Q: What does optB88-vdW//r2SCAN+rVV10 give for butanethiol adsorbed on bare NiAl(110) (0.92 nm² cell) (remark: not checked against measurements)?
A: The energy of molecular adsorption, with negative values meaning bound is -0.86 eV.

Q: What does r2SCAN+rVV10 give for the reaction Hf(OtBu)4 → C16H35HfO4* + H* (by C-H scission, on the surface's metal atoms; Hf(OtBu)4 = tetrakis(tert-butoxo)hafnium) on Ru(0001), with a quarter layer of O in hcp hollows (2×2) (1.76 nm² cell)?
A: The QTAIM charge of the reacting Ru atom at the transition state is 0.11 e, the QTAIM charge of the reacting C atom at the transition state is -0.19 e and the QTAIM charge of the reacting H atom at the transition state is -0.03 e.

Task: estimate the transition-state theory on rev-vdW-DF2//r2SCAN+rVV10 result for MoOF4 adsorbed on distorted bare cubic TaN(100) surface (1.54 nm² supercell, gas pressure 10 Pa) (remark: not checked against measurements; a structure isn't fully relaxed; its electronic state is in doubt; the ideal slab's distortion is peculiar to this cell).
Answer: base-10 logarithm of the equilibrium fractional coverage of the intact adsorbate at 250 °C, without reactions 0.0

Task: estimate the transition-state theory on r2SCAN+rVV10 result for the reaction Ru(EtCp)(dmpd) → C14H19Ru* + H* (by C-H scission; Ru(EtCp)(dmpd) = (2,4-dimethylpentadienyl)(ethylcyclopentadienyl)ruthenium) on pristine Mo(110) (1.12 nm² supercell, gas pressure 10 Pa) (remark: this method missed its lab check on sticking probabilities; a lower path may exist).
Answer: log10 of the reverse rate constant in s⁻¹ at 250 °C 2.2 and log10 of the reactive sticking coefficient at 250 °C 0.0

Q: What does optB88-vdW//r2SCAN+rVV10 give for the reaction C4H9S* + H2 → BuSH + H* at a full inhibitor layer of butanethiol (bound by BuSH + OH* → C4H9S* + H2O; 3.8 per nm²) on amorphous-like RuO2 layer on Ru(0001) with 3.8 surface OH per nm² (modelling Ru's native oxide) (1.57 nm² supercell) (remark: r2SCAN+rVV10 missed its lab check on layers' densities and losses; a structure isn't fully relaxed; its electronic state is in doubt; one patch of a glass that a learned potential made; other bonds change too)?
A: The energy of the adsorbed products relative to the separated reactants is -0.07 eV and the desorption energy of the gaseous by-product is 1.91 eV.

Task: estimate the transition-state theory on r2SCAN+rVV10 result for the reaction [C4H9S]* + AlHMe2 → Me* + [C4H9S]AlHMe (AlHMe2 = hydridodimethylaluminium) at a full inhibitor layer of butanethiol (bound by BuSH → C4H9S* + ½ H2; 5.6 per nm²) on clean TiN(100) (1.78 nm² supercell, gas pressure 10 Pa) (remark: not checked against measurements; from a constrained structure, not a true saddle; its electronic state is in doubt; other bonds change too; the reference layer relaxed to a lower form; the top may be a constrained point on the way into the layer; with estimated vibrations).
Answer: Arrhenius activation energy of the surface reaction starting from the adsorbed state at 250 °C 1.26 eV, log10 of the prefactor of the reaction from the adsorbed state in s⁻¹ at 250 °C 12.1 and log10[k(250 °C)/s⁻¹] for the adsorbed precursor state reacting -0.1

Q: What does r2SCAN+rVV10 give for MoCl5 adsorbed on amorphous Al2O3 bearing 7.2 fluorine atoms per square nanometer (1.11 nm² supercell) (remark: not checked against measurements; includes a rearrangement of the surface; one patch of a glass that a learned potential made; the adsorbed molecule has a nearly broken bond; the slab has a lower form)?
A: The energy of molecular adsorption, with negative values meaning bound is -1.61 eV.

Task: estimate the transition-state theory on r2SCAN+rVV10 result for bis(ethylcyclopentadienyl)ruthenium adsorbed on a full inhibitor layer of (3-aminopropyl)triethoxysilane (bound by APTES → SiC9H22NO3* + H*; 1.7 per nm²), less one molecule per cell, on a-Si3N4 with an areal density of 4.3 per nm² for NH2 and 4.3 per nm² for NH (1.16 nm² supercell) (remark: not checked against measurements; one patch of a glass that a learned potential made; the slab has a lower form; with estimated vibrations).
Answer: activation energy for molecular desorption from the Arrhenius equation at 250 °C 1.09 eV, log10 A (s⁻¹), molecular desorption, 250 °C 18.2, base-10 logarithm of the rate constant for desorption of the intact molecule in s⁻¹ at 150 °C 5.3, base-10 logarithm of the rate constant for desorption of the intact molecule in s⁻¹ at 250 °C 7.8 and base-10 logarithm of the rate constant for desorption of the intact molecule in s⁻¹ at 350 °C 9.4

Task: estimate the transition-state theory on optB88-vdW//r2SCAN+rVV10 result for bis(tert-butylimido)bis(dimethylamido)molybdenum adsorbed on a full inhibitor layer of aniline (bound by aniline → C6H6N* + ½ H2; 2.7 per nm²), less one molecule per cell, on pristine W(110) (1.48 nm² supercell) (remark: not checked against measurements; with estimated vibrations).
Answer: activation energy for molecular desorption from the Arrhenius equation at 250 °C 1.24 eV, base-10 logarithm of the rate constant for desorption of the intact molecule in s⁻¹ at 150 °C 4.9, base-10 logarithm of the rate constant for desorption of the intact molecule in s⁻¹ at 250 °C 7.7 and base-10 logarithm of the rate constant for desorption of the intact molecule in s⁻¹ at 350 °C 9.6

Task: estimate the ωB97M-V//r2SCAN+rVV10 result for the reaction [C3H4F3S]* + Hf(NMe2)4 → NMe2* + [C3H4F3S]Hf(NMe2)3 (Hf(NMe2)4 = tetrakis(dimethylamido)hafnium) at a full inhibitor layer of CF3C2H4SH (bound by CF3C2H4SH + OH* → C3H4SF3* + H2O; 3.3 per nm²) on amorphous HfO2 with 6.7 OH/nm² (1.19 nm² supercell) (remark: not checked against measurements; from a constrained structure, not a true saddle; one patch of a glass that a learned potential made).
Answer: TS energy relative to separated reactants 0.45 eV and activation energy from the adsorbed state 1.34 eV

Task: estimate the r2SCAN+rVV10 result for the reaction [C6H6N]* + Ru(tmm)(CO)3 → [C6H6N]Ru(tmm)(CO)2* + CO (Ru(tmm)(CO)3 = tricarbonyl(trimethylenemethane)ruthenium) at a full inhibitor layer of aniline (bound by aniline → C6H6N* + ½ H2; 3.0 per nm²) on bare Rh(111) (0.99 nm² cell) (remark: not checked against measurements; an unconfirmed saddle; r2SCAN+rVV10's magnetism here may be an artefact).
Answer: TS energy relative to separated reactants 1.33 eV and activation energy from the adsorbed state 2.13 eV

Task: estimate the transition-state theory on ωB97M-V//r2SCAN+rVV10 result for the reaction C2H6ClSi* + H2 → C2H7ClSi + H* at a full inhibitor layer of dichlorodimethylsilane (bound by SiMe2Cl2 + H* → SiC2H6Cl* + HCl; 2.8 per nm²) on amorphous SiO2 with 4.1 OH per nm² (1.45 nm² cell, gas at 10 Pa) (remark: r2SCAN+rVV10 missed its lab check on layers' densities and losses; one patch of a glass that a learned potential made; the loss may only thin the layer; the slab has a lower form).
Answer: log10 of the net turnover frequency in s⁻¹ at 150 °C, neglecting competing reactions -29.4, log10 of the net turnover frequency in s⁻¹ at 250 °C, neglecting competing reactions -23.4, log10 of the net turnover frequency in s⁻¹ at 350 °C, neglecting competing reactions -19.3 and log10 of the net turnover frequency in s⁻¹ at 450 °C, neglecting competing reactions -16.3

Task: estimate the r2SCAN+rVV10 result for the reaction Ru(EtCp)2 → Ru(EtCp)* + EtCp* (Ru(EtCp)2 = bis(ethylcyclopentadienyl)ruthenium) at a full inhibitor layer of (dimethylamino)dimethyl(octyl)silane (bound by SiMe2(nOct)(NMe2) → SiC12H28N* + ½ H2; 1.3 per nm²) on pristine Cu(111) (1.48 nm² supercell) (remark: not checked against measurements; a surface atom is drawn up, over an unknown barrier; from a constrained structure, not a true saddle).
Answer: TS energy relative to separated reactants 3.10 eV and activation energy from the adsorbed state 3.85 eV

Q: What does r2SCAN+rVV10 give for the reaction Si-H* + MoOCl4 → Si-MoOCl3* + HCl on Si(110), with one H on each top Si atom (1.25 nm² cell)?
A: The bond distance of the new Mo-Si bond in the final state is 2.77 angstrom.

Task: estimate the ωB97M-V//r2SCAN+rVV10 result for H2 adsorbed on hydroxylated monoclinic ZrO2(-111), with 4.5 bridging OH per nm², carrying the product of O-H* + Mo(MeCp)(CO)2(NO) → O-Mo(CO)2(NO)* + MeCpH (1.33 nm² supercell) (remark: not checked against measurements; the reference surface relaxed to a lower form).
Answer: energy of molecular adsorption, with negative values meaning bound -0.08 eV

Task: estimate the optB88-vdW//r2SCAN+rVV10 result for the reaction Ru(dmbd)(CO)3 → Ru(dmbd)(CO)2* + CO (Ru(dmbd)(CO)3 = tricarbonyl(2,3-dimethylbutadiene)ruthenium) on hydroxylated h-La2O3(0001) with 10.0 OH nm⁻² (1.20 nm² supercell) (remark: r2SCAN+rVV10 missed its lab check on barriers; a lower path may exist; the slab has a lower form; the surface has many forms, and lower ones may exist).
Answer: activation energy from the adsorbed state 1.35 eV and TS energy relative to separated reactants 0.45 eV

Q: What does HSE06-D3(BJ)//r2SCAN+rVV10 give for the reaction O-H* + HfCl4 → O-HfCl3* + HCl at a full inhibitor layer of (dimethylamino)trimethylsilane (bound by SiMe3(NMe2) + H* → SiC3H9* + C2H7N; 2.8 per nm²), less one molecule per cell, on hydroxylated w-ZnO(0001) with 5.6 bridging OH nm⁻² (1.44 nm² supercell) (remark: not checked against measurements; from a constrained structure, not a true saddle; the polar slab has an unscreened field; the products lie above the transition state)?
A: The TS energy relative to separated reactants is -3.03 eV and the change in transition-state energy due to the inhibitor (inhibited − uninhibited, most favorable site on each) is 0.10 eV.

Task: estimate the transition-state theory on ωB97M-V//r2SCAN+rVV10 result for the reaction Si-H* + Hf(NEtMe)4 → Si-NEtMe* + HfH(NEtMe)3 (Hf(NEtMe)4 = tetrakis(ethylmethylamido)hafnium) on 4H-SiC(0001) with 1 ML of H (one atop each surface Si) (1.56 nm² supercell, gas pressure 10 Pa) (remark: r2SCAN+rVV10 missed its lab check on sticking probabilities; a lower path may exist; on the hexagonally stacked one of this polytype's two terraces; with estimated vibrations).
Answer: log10 of the net turnover frequency in s⁻¹ at 150 °C, neglecting competing reactions -27.4, log10 of the net turnover frequency in s⁻¹ at 250 °C, neglecting competing reactions -23.1, log10 of the net turnover frequency in s⁻¹ at 350 °C, neglecting competing reactions -20.2 and log10 of the net turnover frequency in s⁻¹ at 450 °C, neglecting competing reactions -18.0

Q: What does transition-state theory on r2SCAN+rVV10 give for the reaction Ge-H* + MoCl5 → Ge-MoCl4* + HCl on dimerized Ge(100)-(2×1) surface saturated with one H atom per dimer atom (1.28 nm² supercell, gas pressure 10 Pa) (remark: this method missed its lab check on sticking probabilities; an electron probably moves on adsorption)?
A: The Arrhenius activation energy of the surface reaction starting from the adsorbed state at 250 °C is 0.52 eV, the log10 of the prefactor of the reaction from the adsorbed state in s⁻¹ at 250 °C is 13.3 and the log10[k(250 °C)/s⁻¹] for the adsorbed precursor state reacting is 8.3.

Q: What does transition-state theory on optB88-vdW//r2SCAN+rVV10 give for the reaction Ru(cymene)* + H2 → Ru(H2)* + cymene on amorphous MoO3 with 4.1 OH per nm² (a model of molybdenum's native oxide), carrying the product of Ru(cymene)(chd) → Ru(cymene)* + chd (1.46 nm² supercell, gas pressure 10 Pa) (remark: not checked against measurements; a lower path may exist; a structure isn't fully relaxed; from a constrained structure, not a true saddle; includes a rearrangement of the surface; its electronic state is in doubt; one patch of a glass that a learned potential made; the precursor's own reaction is doubtful; with estimated vibrations)?
A: The log10 of the net turnover frequency in s⁻¹ at 150 °C, neglecting competing reactions is -8.8, the log10 of the net turnover frequency in s⁻¹ at 250 °C, neglecting competing reactions is -6.0, the log10 of the net turnover frequency in s⁻¹ at 350 °C, neglecting competing reactions is -4.3 and the log10 of the net turnover frequency in s⁻¹ at 450 °C, neglecting competing reactions is -3.1.

Task: estimate the transition-state theory on rev-vdW-DF2//r2SCAN+rVV10 result for the reaction [C4H9O3P]* + Ru(tmm)(CO)3 → [C4H9O3P]Ru(tmm)(CO)2* + CO (Ru(tmm)(CO)3 = tricarbonyl(trimethylenemethane)ruthenium) at a full inhibitor layer of butylphosphonic acid (bound by BuPO3H2 → PC4H10O3* + H*; 2.8 per nm²), less one molecule per cell, on OH-covered wurtzite CoO(0001) (5.7 bridging OH/nm²) as a model for the native oxide on Co (1.40 nm² supercell, gas pressure 10 Pa) (remark: not checked against measurements; an unconfirmed saddle; this method nearly closes the oxide's gap; with estimated vibrations).
Answer: log10 of the net turnover frequency in s⁻¹ at 150 °C, neglecting competing reactions -14.0, log10 of the net turnover frequency in s⁻¹ at 250 °C, neglecting competing reactions -11.4 and log10 of the net turnover frequency in s⁻¹ at 350 °C, neglecting competing reactions -9.6